Within r2SCAN on HSE06 geometries, La-site Ni in hexagonal La2O3 (charge -1, spin 1, about C3v symmetry, nucleus: La with 7 O at 2.33 to 2.80 Å, 3.32 Å from the atom with the most spin, mean of 3 alike) (remark: hardly checked against measurements for such a metal; the isotropic part lacks core polarization) is found to have an isotropic ¹³⁹La hyperfine coupling a of -1.66 MHz and an axial ¹³⁹La hyperfine coupling b (A∥ = a + 2b) of 0.21 MHz.